elementary reaction SiH4* → SiH3* + H* on the Si-terminated (111) surface of C54-phase TiSi2 at a preadsorbed Ti coverage of 17.6 nm⁻², periodic surface cell of 1.36 square nanometres by RPBE//rev-vdW-DF2 (remark: an adsorbed state may be short-lived; it may split as it lands; the program warned about an electronic state; the saddle is mainly another motion than the bond's breaking) -> forward activation barrier from the adsorbed reactant 0.06 eV
reaction Nb(Cp)* → Nb(cyclo[CCHCHCHCH])* + H* on Si-terminated NbSi2(10-12) by rev-vdW-DF2 (remark: this method missed its lab check; the barrier may be too low, as DFT didn't follow the whole path) -> forward activation barrier from the adsorbed reactant 1.55 eV